Formula	Space group	Theory	Remark	ΔE<sub>mix</sub> vs. P-3m1 SrCa<sub>2</sub>O<sub>3</sub> and P-3m1 BaCa<sub>2</sub>O<sub>3</sub> [meV per atom]
BaSrCa4O6	C2/m	WC	doubtful: it includes the strain energy of another functional's geometry	8.140